First-principles data

HSE06 run on monoclinic HfO2 (P21/c), H–Sr defect pair (H_i–Sr_Hf), charge 0, spin 1/2, about C1 symmetry, nucleus: Hf with 7 O at 2.02 to 2.44 Å, 2.03 Å from the atom with the most spin (remark: this charge is never the stable one; the isotropic part lacks core polarization) finished: ¹⁷⁷Hf principal hyperfine coupling constant (smallest in magnitude) = -22.9 MHz, hafnium-177 hyperfine interaction tensor eigenvalue with the middle absolute value = -23.8 MHz, largest-magnitude principal value of the ¹⁷⁷Hf hyperfine tensor = -26.1 MHz